- orthorhombic V6Si5 [Ibam, no. 72]: DFT (r2SCAN) bulk modulus 178 GPa
- CON6 [Pnma]: r2SCAN+rVV10 energy above hull 607 meV/atom, cohesive energy 4.60 eV/atom, density 1.82 g/cm³
- Sr6Mn3FeO14 [Amm2]: r2SCAN+U nearest neighbours (Mn–O) 1.90 Å, nearest neighbours (Fe–O) 1.92 Å, nearest neighbours (Sr–O) 2.49 Å
- rhombohedral NaTlPb2Cl6 [R3, no. 146]: r2SCAN+rVV10 energy of formation -1.5 eV/atom
- tetragonal BaMgAgBi2 [I-4m2, no. 119]: r2SCAN+rVV10 permittivity at 633 nm (ε1) 7.3, permittivity at 633 nm (ε2) 9.8
- Nb3MnB7 [Cmcm]: DFT (r2SCAN) log moment slope with log volume 3.77, hydrostatic bulk modulus 277 GPa
- monoclinic SrLaAgTe3 [P21/m, no. 11]: r2SCAN+rVV10 mean Bader charge (Ag) 0.03 e, mean Bader charge (Sr) 1.50 e, mean Bader charge (La) 1.73 e, mean Bader charge (Te) -1.09 e
- CuCrS2 [R3m]: DFT (r2SCAN) bulk modulus 101 GPa
- orthorhombic Y3O2N [Pnma, no. 62]: DFT (r2SCAN) energy of formation -2.7 eV/atom
- rhombohedral FrPuF6 [R-3, no. 148]: DFT (r2SCAN) site moments (Pu) 2.65 μB
- monoclinic CrNb4C2S4 [P2/m, no. 10]: DFT (r2SCAN) mean Bader charge (Cr) 1.30 e, mean Bader charge (Nb) 1.68 e, mean Bader charge (C) -1.89 e, mean Bader charge (S) -1.06 e
- tetragonal Ba2Zn3Al4Si [P-4m2, no. 115]: DFT (r2SCAN) energy of formation -0.3 eV/atom